| Crystal | Case | Method | Remark | Result |
|---|---|---|---|---|
| bare Co(0001) | reacted SiMe3(NHSiMe3) (split into C5H16NSi2 (on Co) and CH3 (on Co)), coverage 0.68 per nm² | r²SCAN on r²SCAN+rVV10 geometries | other products may be lower | post-adsorption work function φ 4.31 eV |
| β-Si3N4(0001) with 6.0 NH2 and 6.0 NH per nm² | C atom (in a molecule with no bond to the surface; bonded to 3 H and C) of intact adsorbed EtCOOH, coverage 0.67 per nm² | r²SCAN+rVV10 | - | length of the C–H bond 1.09 Å; carbon–carbon bond length 1.52 Å; height relative to the topmost heavy atom of the surface before adsorption 2.8 Å |
| bare Mo(110) | C atom (bonded to N and 3 C) of intact adsorbed tBuNH2, coverage 0.89 per nm² | PBEsol ΔSCF on r²SCAN+rVV10 geometries | its lab check passed, but had no case like this | C 1s binding energy (referenced to the Fermi level, calibrated to one measured line) 286.65 eV |
| ligand exchange [Hf(OH)6]²⁻ + C7H6O3 → [Hf(C7H4O3)(OH)4]²⁻ + 2 H2O in water | ligand, in any protonation state: salicylate | ωB97M-V/SMD//B3LYP-D4 with 12 explicit outer waters | not checked against measurements, and ωB97M-V/SMD's mean absolute error on binding constants is 2.5 log units; a structure keeps a stray imaginary mode | common logarithm of the reaction equilibrium constant at 25 °C 13.1; standard free energy of reaction (ΔG°_r, 25 °C) -75.0 kJ/mol |